Calculated properties

| formula | system | theory | remark | result |
|---|---|---|---|---|
| F adsorbed on clean Al(100), coverage 18.9 nm⁻² | 1.27 nm² surface cell | r²SCAN+rVV10 | a rebuilt layer, which a real surface needn't reach; from a provisional projection | mean F-Al ICOHP (added F bonded to 2 Al, with at least one of those over 0.6 Å above it) -4.93 eV; mean F-Al bond order ICOBI (added F bonded to 2 Al, with at least one of those over 0.6 Å above it) 0.36 |
| AlN(10-10), with one F on each top Al and one H on each top N, after adsorbing 2.2 HF per nm² | 0.93 nm² surface cell | r²SCAN+rVV10 | a rebuilt layer, which a real surface needn't reach; from a provisional projection | mean F-Al ICOHP (added F bonded to 2 Al) -5.19 eV; mean F-Al bond order ICOBI (added F bonded to 2 Al) 0.39 |
| a rearranged form of amorphous Al2O3 with OH, after replacing 5.4 OH per nm² by F | 1.11 nm² cell | r²SCAN+rVV10 | a rebuilt layer, which a real surface needn't reach; from a provisional projection; one patch of a glass that a learned potential made | mean F-Al ICOHP (added F bonded to 1 Al) -7.16 eV; mean F-Al bond order ICOBI (added F bonded to 1 Al) 0.57 |